Calculated properties

ordered Cd₀.₅Zn₀.₅S₀.₇₅Se₀.₂₅ (R3m) by SevenNet-0 (machine-learned potential) → lowest q = 0 optical phonon frequency ν_opt (minus sign if imaginary) 36.15 cm⁻¹
Sc4 Se1 Te4 (C2/m) by MACE-MPA-0 (machine-learned potential) → lowest q = 0 optical phonon frequency ν_opt (minus sign if imaginary) 58.25 cm⁻¹
Ge1 Se1 Te1 (C2/m) by rVV10 → lowest q = 0 optical phonon frequency ν_opt (minus sign if imaginary) 35.88 cm⁻¹
Hf5ZrCo4 (P4/mmm) by DFT-PBEsol → lowest q = 0 optical phonon frequency ν_opt (minus sign if imaginary) 37.88 cm⁻¹
Br6 Ca2 Mn1 (C2/m) by rVV10 → lowest q = 0 optical phonon frequency ν_opt (minus sign if imaginary) 30.04 cm⁻¹
In1 Rh2 Zr2 (P4/mbm) by DFT-PBEsol → lowest q = 0 optical phonon frequency ν_opt (minus sign if imaginary) 76.65 cm⁻¹
MnNbO4 (I-4m2) by PET-OMat-S (machine-learned potential) (remark: doubtful: it relaxed to a cell whose proportions differ from the given one's by over 8%) → lowest q = 0 optical phonon frequency ν_opt (minus sign if imaginary) 105.1 cm⁻¹
Cu1 S3 Sc1 Sn1 (Cmc2₁) by DFT-PBEsol → lowest q = 0 optical phonon frequency ν_opt (minus sign if imaginary) 32.87 cm⁻¹